Al(CH3)2* on Al/Ir-terminated IrAl(110) precovered with 2.9 PF3/nm², surface cell area 1.02 nm²; rev-vdW-DF2 (remark: this method missed its lab check on clean surfaces; a bond is so stretched that an adsorbate may be little more than its pieces); formation energy w.r.t. Al(s) + CH4(g) + H2(g): -0.43 eV; adsorption energy penalty vs. the clean surface (positive = weaker binding): 0.05 eV
AlH(Me-amd) adsorbed on Al-terminated NiAl(100), Me-amd: N,N'-dimethylacetamidinate; optB88-vdW//rev-vdW-DF2 (remark: the same calculation in rev-vdW-DF2 missed its lab check); ΔEf [Al(s), CH4(g), NH3(g), H2(g) reference]: 0.68 eV
V_N defect in the interface region of Si2N2O on Si(001), in a-Si2N2O 1.4 Å from interface 1, at a site bound to 3 Si, Fermi energy at the Si valence-band edge, against the isolated N2 molecule; HSE (remark: one site in one model; not checked against measurements); formation energy, charge state +1: 1.71 eV; formation energy, charge state 0: 3.48 eV
interstitial O defect in the near-interface region of an amorphous HfO2/monolayer WS2 stack, 0.1 Å into the monolayer WS2 from interface 1, bonded to 1 S at charge 0, bonded to 1 H + 1 Hf at charge -2, Fermi level at the VBM of monolayer WS2, against O2 molecules; r²SCAN+rVV10 (remark: one site in one model; the defect moves or rebonds away from this site; not checked against measurements); formation energy, charge state -2: 0.65 eV
SiH2CH3 adsorbed on Si-terminated CoSi2(111) precovered with 2.7 Me-amd per nm², 1.49 nm² cell, Me-amd: N,N'-dimethylacetamidinate; r²SCAN+rVV10//rev-vdW-DF2 (remark: the same calculation in rev-vdW-DF2 missed its lab check on clean surfaces; an adsorbed state may be short-lived; the layer has a lower arrangement that the search missed); E_form (ref. CH4(g), SiH4(g), H2(g)): -0.67 eV
HCO adsorbed on Ir(111) precovered with 2.9 CH2CHCH2 per nm², 1.03 nm² cell; optB88-vdW//rev-vdW-DF2 (remark: the same calculation in rev-vdW-DF2 missed its lab check on clean surfaces); E_form (ref. CH4(g), H2O(g), H2(g)): 1.16 eV; adsorption energy penalty vs. the clean surface (positive = weaker binding): 0.07 eV
Si(CH3)(N(CH3)2) surface species on W(110); optB88-vdW//rev-vdW-DF2 (remark: the same calculation in rev-vdW-DF2 missed its lab check); formation energy (gas-phase reference states: CH4, SiH4, NH3, H2): -0.48 eV
an interstitial O2 molecule in amorphous In-Ga oxide (In:Ga = 3:1), at a site beside a void where it rests at charge 0 as a triplet O2 molecule, with O bonded to In at 2.36 Å, and O bonded to In at 2.50 Å, Fermi level at the conduction band minimum, against O2 gas; DD-PBE0 (remark: a learned potential made the glass; not checked against measurements, and a related check on crystals missed; without dispersion; one site in one model; includes a lasting rearrangement of the glass); formation energy of the defect in the -1 charge state: 0.00 eV; formation energy of the defect in the -2 charge state: -0.60 eV
As on Si's site near the interface of SiO2 on Si(001) (model 3), 1.6 Å into the amorphous SiO2 from interface 2, at a site bonded to 4 O, Fermi level at the VBM of Si, against grey As and Si; HISS (remark: one site in one model; not checked against measurements); formation energy, charge state 0: 6.06 eV; formation energy, charge state -1: 7.33 eV
SiF2CH3/Ti5Si3(0001) with mixed Si/Ti termination; r²SCAN+rVV10//rev-vdW-DF2 (remark: the same calculation in rev-vdW-DF2 missed its lab check; run without spin, with rev-vdW-DF2's change with spin added; the program warned about an electronic state); formation energy (gas-phase reference states: CH4, SiH4, HF, H2): -4.42 eV
O vacancy near the o-HfO2(100)/a-SiO2 interface, 4.4 Å into the amorphous SiO2 from interface 1, at a site bonded to 2 Si, Fermi level at the VBM of orthorhombic HfO2, against O2 molecules; HSE (remark: one site in one model; not checked against measurements); formation energy, charge state +1: 1.73 eV; formation energy, charge state 0: 5.91 eV
hydrogen interstitial (H_i) in amorphous Sn-Zn oxide with Sn:Zn = 1:1, site average, EF at the conduction-band edge, referenced to ½H2; DD-PBE0 (remark: a learned potential made the glass; not checked against measurements; some of its traps are shallow in r2SCAN, and may ionise in a larger cell); formation energy of the defect in the -1 charge state: 0.04 eV
O_i near the a-Al2O3/a-In3GaZn2O8 interface, 2.8 Å into the amorphous In3GaZn2O8 from interface 1, bonded to 1 In + 1 O + 1 Zn at charge +2, bonded to 1 Al + 2 In + 1 Zn at charge -2, Fermi level at the VBM of amorphous In3GaZn2O8, against O2 molecules; HSE (remark: one site in one model; not converged with the cell's size; not checked against measurements); formation energy, charge state +2: -0.67 eV; formation energy, charge state 0: 0.71 eV
Ni(CH2CHCH2)Cp adsorbed on Si-terminated NiSi2(111) precovered with 2.6 N(CH3)2 per nm², surface cell area 1.15 nm²; optB88-vdW//rev-vdW-DF2 (remark: the same calculation in rev-vdW-DF2 missed its lab check on clean surfaces); formation energy relative to gaseous Ni(CH2CHCH2)Cp: -1.48 eV; adsorption energy penalty vs. the clean surface (positive = weaker binding): 0.35 eV
adsorbed COOH on Ru(0001) with preadsorbed F at 11.8 atoms/nm², surface cell area 1.02 nm²; r²SCAN+rVV10//rev-vdW-DF2 (remark: the same calculation in rev-vdW-DF2 missed its lab check on clean surfaces); E_form (ref. H2O(g), CH4(g), H2(g)): 1.92 eV; adsorption energy penalty vs. the clean surface (positive = weaker binding): 0.82 eV
V_Ge near the GeO2/Ge(001) interface, on the Ge side, 3.5 Å from interface 1, site with 4 Ge nearest neighbors, Fermi level at the Ge valence band maximum, Ge reservoir; HISS (remark: one site in one model; not checked against measurements); formation energy, charge state -3: 5.45 eV; formation energy, charge state -4: 6.75 eV
SiH2Cl adsorbed on (112)-oriented, Si-terminated tetragonal MoSi2 after prior adsorption of 5.6 I atoms/nm², surface cell area 1.24 nm²; rev-vdW-DF2 (remark: this method missed its lab check on clean surfaces; the surface itself rearranges; the layer rearranges into a higher form than its reference, and a lower one may exist; an adsorbed state may be short-lived; the search may have missed a lower arrangement of the layer); E_form (ref. SiH4(g), HCl(g), H2(g)): -0.71 eV; adsorption energy penalty vs. the clean surface (positive = weaker binding): 0.95 eV
interstitial O near the interface of SiO2 on the polar faces of 4H-SiC, 0.6 Å into the amorphous SiO2 from interface 2, the C face, (000-1), of 4H-SiC against SiO2, bonded to 2 Si at charge 0, bonded to 2 Si at charge -2, Fermi level at the VBM of 4H-SiC, against O2 molecules; HSE (remark: one site in one model; includes a wider rearrangement of the stack; its rebonding leaves an atom further out short of a bond; the defect moves or rebonds away from this site; not checked against measurements); formation energy, charge state -1: 0.87 eV
near-interface N vacancy in SiO2/GaN(1-100), 1.7 Å into the GaN from interface 1, at a site bonded to 4 Ga, Fermi level at the VBM of GaN, against N2 molecules; HISS (remark: one site in one model; the defect moves or rebonds away from this site; not checked against measurements); formation energy, charge state +1: -0.51 eV
H_i close to the Si(111)–Si3N4 boundary, 0.3 Å into the Si from interface 1, bonded to 1 N at charge +1, bonded to 1 Si at charge -1, Fermi level at the VBM of Si, against H2 molecules; HISS (remark: one site in one model; not checked against measurements); formation energy, charge state 0: 0.93 eV; formation energy, charge state -1: 2.59 eV
O interstitial in amorphous In-Ga-Zn-O (In:Ga:Zn = 1:3:2), site hosting a peroxide anion at net defect charge 0, cation–O distances 1.92 Å (Ga) and 2.12 Å (Zn) for one atom, 1.89 Å (Ga) and 2.00 Å (Zn) for the other, electron chemical potential at the CBM, ½O2 reference state; r²SCAN (remark: a learned potential made the glass; not checked against measurements, and a related check on crystals missed; one site in one model; includes a lasting rearrangement of the glass); formation energy of the defect in the -2 charge state: -1.17 eV
SiH2Cl adsorbed on Si-terminated IrSi(011) (axes b < a < c) precovered with 5.1 F per nm², surface cell area 1.57 nm²; optB88-vdW//rev-vdW-DF2 (remark: the same calculation in rev-vdW-DF2 missed its lab check on clean surfaces); E_form (ref. SiH4(g), HCl(g), H2(g)): -2.03 eV; adsorption energy penalty vs. the clean surface (positive = weaker binding): 0.29 eV
cyclo[C(CC)CHCHCHCH] adsorbed on Mo(110) precovered with 10.7 O per nm², surface cell area 1.12 nm²; optB88-vdW//rev-vdW-DF2 (remark: the same calculation in rev-vdW-DF2 missed its lab check on clean surfaces; the layer rearranges into a higher form than its reference, and a lower one may exist; the layer has a lower arrangement that the search missed); E_form using CH4 gas and H2 gas as references: 8.37 eV; adsorption energy penalty vs. the clean surface (positive = weaker binding): 2.43 eV
Ru(CH3C(CH)C(CH2)CH3) adsorbed on Ru/Si-terminated CsCl-type RuSi(110) precovered with 14.4 Si per nm², 0.97 nm² cell; RPBE//rev-vdW-DF2 (remark: the same calculation in rev-vdW-DF2 missed its lab check on clean surfaces; the surface itself rearranges; an adsorbed state may be short-lived); formation energy w.r.t. Ru(s) + CH4(g) + H2(g): 6.12 eV